First-principles data

Crystal & Symmetry & Case & Theory & Remark & Surface energy per unit area [J m-2] \\
\hline
PtNi$_{2}$Cu$_{2}$Al$_{5}$(11-20) & P3m1 & 4.0 Å thick layer & DFT (PBE) & doubtful: it includes the strain energy of another functional's geometry & 1.56 \\
CSi$_{2}$(110) & Imma & 11.3 Å thick layer & non-SCC DFTB (tight binding) & doubtful: the cell isn't fully relaxed & 0.62 \\
L10 FePt & P4/mmm & (110) surface, 3.8 Å film & DFT (PBEsol) & - & 2.48 \\
MgCd2SeTe2 & P3m1 & (11-20) surface, 9.1 Å film & DFT (PBE) & - & 0.22 \\